DFT results

Task: estimate the rev-vdW-DF2 result for the reaction Al(N(CH3)2)* + H* → Al* + HN(CH3)2* on Al-terminated θ-CuAl2(001) (remark: this method puts whole depositions too far uphill).
Answer: ΔE_rxn (species adsorbed separately) -0.12 eV

Task: estimate the RPBE//rev-vdW-DF2 result for splitting of CHCHO* into co-products HCO* and CH* on the (111) face of rhodium (remark: not checked against measurements).
Answer: ΔE_rxn (species adsorbed separately) -0.26 eV

Task: estimate the HSE06-D3(BJ)//r²SCAN+rVV10 with a CCSD(T) cluster correction result for the etch step H(g) → H (on the site's own Si), with the surface's Ge-Si parted (the first reaction of H• near the Si-Si back bond of (*Ge)(*Si)(*SiH)SiH; Ge in place of one of the site's Si neighbours) on Si(100)-(2×1), with one H on each dimer atom (1.18 nm² cell) (remark: not checked against measurements).
Answer: E(product) − E(separated reactants) -1.04 eV

Q: What does rev-vdW-DF2 give for the reaction TiCpCl* → TiCl* + (Cp)* on Si-terminated C54-TiSi2(111) precovered with 8.8 Si per nm² (1.36 nm² cell) (remark: this method puts whole depositions too far uphill)?
A: The ΔE_rxn (species adsorbed separately) is 0.87 eV.

Q: What does r²SCAN+rVV10 give for the reaction MoO2Cl2 → MoO2Cl* + Cl* (dissociative adsorption) on W(110), with half a layer of O in threefold hollows (2×1) (1.13 nm² cell) (remark: not checked against measurements; other bonds change too)?
A: The energy of the product relative to the separated reactants is -2.65 eV.

Q: What does r²SCAN+rVV10 give for the reaction Hf-O + CH3OH → Hf-OCH3 + H-O of one molecule with one Hf-O bond in vitreous HfO₂ (lowest value found among bonds of this type) (remark: this method missed its lab check on reaction energies; a learned potential made the glass; the search is unsure in glasses with a metal; the attacked bond doesn't fully break)?
A: The energy of reaction from the separated gas molecule and glass, negative when energetically favored is -0.39 eV.

Q: What does rev-vdW-DF2 give for the reaction Co(tmeda)Cl2* → CoCl2* + tmeda* on Co/Si-terminated CoSi(100) (tmeda: tetramethylethylenediamine) (remark: this method puts whole depositions too far uphill)?
A: The ΔE_rxn (species adsorbed separately) is -0.19 eV.

Task: estimate the r²SCAN+rVV10 result for the reaction IMe → C5H7N2* + H* (by C-H scission; IMe = 1,3-dimethylimidazol-2-ylidene) on clean Ru(0001) (cell footprint 1.01 nm²) (remark: not checked against measurements).
Answer: ΔE_rxn (separated reactants → adsorbed products, surface annealed) -3.33 eV

Q: What does r²SCAN+rVV10 give for the reaction MeSO3H → CH3O3S* + H* (by C-H scission; MeSO3H = methanesulfonic acid) on clean Cu(111) (cell footprint 0.88 nm²) (remark: not checked against measurements)?
A: The ΔE_rxn (separated reactants → adsorbed products, surface annealed) is -0.46 eV.

Q: What does RPBE//rev-vdW-DF2 give for P2* cracking to 2 atomic P* on a CoAl(110) slab with an Al/Co mixed termination (remark: not checked against measurements)?
A: The ΔE_rxn (species adsorbed separately) is -0.72 eV.

Task: estimate the RPBE//rev-vdW-DF2 result for the reaction SiICH2CHCH2* → CH2CHCH2* + SiI* on Si-terminated CoSi2(111) (remark: not checked against measurements).
Answer: ΔE_rxn (species adsorbed separately) -0.21 eV

Task: estimate the HSE06-D3(BJ)//r²SCAN+rVV10 result for the reaction MoO2Br2 → MoO2Br* + Br* on a-Al₂O₃ (7.2 OH/nm²) (cell footprint 1.11 nm²) (remark: not checked against measurements; one patch of a glass that a learned potential made; other bonds change too; the slab has a lower form).
Answer: ΔE_rxn (separated reactants → adsorbed products, surface annealed) -1.79 eV